DFT results

HSE06 on r2SCAN geometries gives an In atom (bonded to 4 O; 3.91 Å from the defect) at interstitial H (charge -1; as H on metal; nearest metals Zn at 1.7 Å, In at 1.9 Å, Zn at 3.0 Å, Ga at 3.3 Å and Ga at 3.5 Å) in a-InGaZnO4 at a low density of 5.53 g/cm³ (remark: such values missed their lab check, which had only other elements; a learned potential made the glass; usually not the lowest form at this charge) an indium-115 quadrupolar coupling C_Q of -209 MHz.